{"compound": "ZrSn3AsTe7", "space_group": "R-3m, #166", "system": "middle dopant–dopant configuration", "method": "GGA-PBEsol", "shortest As–As distance [angstrom]": 5.654}